First-principles data

Mg<sub>3</sub>ZnSe<sub>4</sub> (C2/m, monoclinic) by MACE-MPA-0 (machine-learned potential) => bulk modulus K 64 GPa
Fe<sub>3</sub>Au (Pm-3m, cubic) by r2SCAN meta-GGA => DOS near E<sub>F</sub> (about ±0.2 eV) 0.963 states/eV per atom, mean Fermi speed 3.096 10⁵ m/s, spin polarization around the Fermi energy -69.37 %, Hill shear modulus 4.70 GPa, Hill-averaged Young's modulus 13.96 GPa, stiffness matrix element C11 172.3 GPa
ZrWO<sub>5</sub> (Amm2, orthorhombic) by DFT (PBE) => average volume per atom 15 Å³ per atom
fluorite-type PtSn2 (Fm-3m), -2.4% biaxial strain in the (001) plane by DFT (PBEsol) => DOS near E<sub>F</sub> (about ±0.2 eV) 0.335 states/eV per atom, mean Fermi speed 8.822 10⁵ m/s, ΔE vs. the undeformed cell 11.17 meV atom⁻¹, average of the two in-plane principal stresses (tension taken as positive) -3.610 GPa